First-principles data

1. Hf3ZrO8 (space group P1): r²SCAN ρ 9.33 g/cc, energy above the lowest-energy combination of other phases 20 meV atom⁻¹, crystal binding energy relative to isolated atoms 7.73 eV per atom
2. Mn3As (space group Cmcm): r²SCAN ρ 6.70 g/cc, energy above the lowest-energy combination of other phases -3 meV atom⁻¹, crystal binding energy relative to isolated atoms 3.41 eV per atom, DOS at EF 0.35 per eV per atom
3. SnWO4 (space group Pna21): r²SCAN ρ 7.36 g/cc, energy above the lowest-energy combination of other phases 2 meV atom⁻¹, crystal binding energy relative to isolated atoms 5.79 eV per atom
4. Li2AuSn (space group F-43m): GGA-PBEsol ρ 8.20 g/cc, DOS at EF 0.25 per eV per atom
5. CaTa2N3 (space group P63/mcm): r²SCAN ρ 10.92 g/cc, energy above the lowest-energy combination of other phases 47 meV atom⁻¹, crystal binding energy relative to isolated atoms 6.77 eV per atom, DOS at EF 0.03 per eV per atom
6. Y3BiSe2 (space group P-3m1): r²SCAN ρ 6.67 g/cc, energy above the lowest-energy combination of other phases 23 meV atom⁻¹, crystal binding energy relative to isolated atoms 4.98 eV per atom, DOS at EF 0.39 per eV per atom
7. Ag2PbF8 (space group C2/m): r²SCAN+rVV10 ρ 6.17 g/cc, energy above the lowest-energy combination of other phases 44 meV atom⁻¹, crystal binding energy relative to isolated atoms 3.15 eV per atom
8. Cr4SiSe8 (space group F-43m): r²SCAN ρ 5.11 g/cc, energy above the lowest-energy combination of other phases 39 meV atom⁻¹, crystal binding energy relative to isolated atoms 3.71 eV per atom